## orthorhombic Ta₅Mn [No. 65]
PBEsol+DMFT results
largest screened d-shell local moment in the paramagnetic phase: 0.223 μB
highest instantaneous on-site magnetic moment of the d electrons: 1.921 μB
quasi-particle mass in units of the bare band mass: 1.068

## monoclinic Ti₂AlInN [No. 10], superlattice with 1/1 periodicity
PBEsol+DMFT results
largest screened d-shell local moment in the paramagnetic phase: 0.098 μB
highest instantaneous on-site magnetic moment of the d electrons: 1.559 μB
quasi-particle mass in units of the bare band mass: 1.161

## cubic NbCo₄Cu [No. 216]
PBEsol+DMFT results
largest screened d-shell local moment in the paramagnetic phase: 0.442 μB
highest instantaneous on-site magnetic moment of the d electrons: 1.758 μB
quasi-particle mass in units of the bare band mass: 1.733

## NbS [P-6m2]
PBEsol+DMFT results
largest screened d-shell local moment in the paramagnetic phase: 0.114 μB
highest instantaneous on-site magnetic moment of the d electrons: 1.718 μB
quasi-particle mass in units of the bare band mass: 1.117